{"compound": "K2BaHgAs2", "space_group": "Pmc21", "method": "r2SCAN+rVV10", "colour CIELAB (L*)": 66, "colour CIELAB (a*)": 1, "colour CIELAB (b*)": 2, "colour CIELAB (C*)": 3}
{"compound": "Rb2GdIrO6", "space_group": "Fm-3m", "method": "r2SCAN", "colour CIELAB (L*)": 68, "colour CIELAB (a*)": -1, "colour CIELAB (b*)": -12, "colour CIELAB (C*)": 12}